Simulation summary

CO adsorbed on Si(100)-(2×1), with one Br on each dimer atom, coverage 0.85 per nm², intact
functional: ωB97M-V//r2SCAN+rVV10
remark: not checked against measurements
adsorbate binding energy E_b (more negative = stronger binding): -0.12 eV

HCHO adsorbed on Ru(0001) precovered with hexafluoroacetylacetonate at 1.3 per nm², 1.59 nm² cell, hfac: hexafluoroacetylacetonate
functional: optB88-vdW//rev-vdW-DF2
remark: the same calculation in rev-vdW-DF2 missed its lab check on clean surfaces
adsorption energy ΔE_ads (exothermic negative): -1.43 eV

SiH(CH3)3 on the (110) surface of molybdenum precovered with 2.9 (CH3)3CN species per nm², surface cell area 1.75 nm²
functional: r2SCAN+rVV10//rev-vdW-DF2
remark: the same calculation in rev-vdW-DF2 missed its lab check on clean surfaces
adsorption energy ΔE_ads (exothermic negative): -0.42 eV

W(CO)6 adsorbed on the clean β-Si3N4(0001) surface, molecularly adsorbed at 0.67 per nm²
functional: ωB97M-V//r2SCAN+rVV10
remark: not checked against measurements; the surface is metastable, as it has a lower form
adsorbate binding energy E_b (more negative = stronger binding): -5.14 eV

AsH3 on clean Si0.5Ge0.5(100)-p(2×2) with buckled dimers, molecularly adsorbed at 0.82 per nm²
functional: ωB97M-V//r2SCAN+rVV10
remark: the same calculation in r2SCAN+rVV10 missed its lab check; one random arrangement of the alloy; at best metastable, as a reacted form is lower in r2SCAN+rVV10
adsorbate binding energy E_b (more negative = stronger binding): -1.01 eV

octafluorocyclobutane adsorbed on fluorinated β-Ga2O3(010), with 2.9 terminal F and 8.7 bridging F per nm², coverage 0.73 per nm², intact
functional: RPBE-D3//r2SCAN+rVV10
remark: not checked against measurements; the surface is metastable, as it has a lower form
adsorbate binding energy E_b (more negative = stronger binding): -0.23 eV

SiCl4 adsorbed on Si-terminated CoSi2(111) with 3.4 Cp groups per nm² adsorbed beforehand, surface cell area 1.49 nm²
functional: rev-vdW-DF2
remark: this method missed its lab check on clean surfaces; the search may have missed a lower arrangement of the layer
adsorption energy ΔE_ads (exothermic negative): -0.42 eV

OH adsorbed on low-quartz SiO2(10-10) with 7.6 vicinal silanols per nm², molecularly adsorbed at 0.76 per nm²
functional: r2SCAN+rVV10
remark: this method missed its lab check
adsorbate binding energy E_b (more negative = stronger binding): -0.52 eV